formula  space group  system  functional  result
ScZrVB6  P-6m2  -  r²SCAN  mass per unit volume 4.97 g/cm3; formation energy ΔE_cp relative to the most competing phases 48 meV/atom; cohesive energy (E_coh) 6.62 eV atom⁻¹; DOS at the Fermi level 0.17 per eV per atom
HgCd3In2As2S4  P1  bands: hse06, direction: fastest, kelvin: 300, field: 100, length: 50  ensemble Monte Carlo (on r2SCAN's valleys corrected by HSE06)  electron v_avg from x = 0 to 50 nm under an applied field of 100 kV/cm 4.14 10⁷ cm/s; electron drift mobility in the field direction from Monte Carlo simulation 1400 cm² V⁻¹ s⁻¹